optB88-vdW gives As substituting for Se in TaSe2 [P63/mmc] (1 in 16) (remark: doubtful: it includes the strain energy of another functional's geometry) a substitution energy of 1.7 eV. DFT-PBE gives a Ru_Al^{0} center in ruthenium aluminide [P4/mmm, No. 123] (under -2.4% of biaxial strain in the (001) plane, 32-atom cell) a D(E) averaged from about 0.4 eV below to about 0.4 eV above E_F of 0.785 states/eV per atom. MACE-MPA-0 (machine-learned potential) gives the LaNi2As2(100) surface [P4/nmm, No. 129] (8.4 Å film) a specific surface energy of 0.9 J m-2. RPBE gives the ordered Ta0.5Nb0.5C(11-20) surface [P-6m2, No. 187] (9.1 Å film) (remark: doubtful: it includes the strain energy of another functional's geometry) a specific surface energy of 2.3 J m-2. DFT-r2SCAN gives the (100) surface of In3Al2P5 [I-4m2] (6.1 Å film) an ionization potential of 5.4 eV. DFT-PBEsol predicts that Hf8Al3Ge [P422, No. 89] has a ρ of 11.24 g/cm³, an avg. NN distance r_NN of 2.765 Å, a lattice constant a of 6.686 Å, a c of 5.228 Å, an average distance from Ge to its 10 nearest neighbors of 2.796 Å and an average distance from Al to its 10 nearest neighbors of 2.810 Å. PBE+rVV10L predicts that Ti6MoWC2N2 [C2, No. 5] (remark: doubtful: it includes the strain energy of another functional's geometry) has a mixing energy relative to Ti3WCN and Ti3MoCN in the Imm2 structure of -0.414 meV per atom. DFT-PBE gives In2CTe [R3m, No. 160] (remark: doubtful) a C44 of 9.78 GPa, a Hill-averaged Poisson ratio of 0.310, a polycrystalline longitudinal elastic wave velocity v_l of 3.481 km/s, a shear sound speed (polycrystalline) of 1.827 km/s and an elastic Debye temperature θ_D of 206.8 K. r2SCAN+D4 predicts that a Cu_Ga^{0} center (site 1 of 2) in Cu4InGa3O8 [C2/m, No. 12] (32-atom cell) (remark: doubtful) has a net μ_spin per cell of 1.996 μ_B. DFT-PBE gives Mg2ZnO3 [P2/m] a calculated largest spacing between adjacent energy levels near the Fermi level of 2.897 eV and a calculated occupied-unoccupied gap of 2.897 eV. RPBE+D3 gives the CuAl(110) surface [P4/mmm, No. 123] (8.2 Å film) a D(E) averaged from about 0.2 eV below to about 0.2 eV above E_F of 0.383 states/eV per atom. r2SCAN+D3(BJ) predicts that the A7 antimony(0001) surface (18.4 Å film) has a D(E) averaged from about 0.2 eV below to about 0.2 eV above E_F of 0.093 states/eV per atom.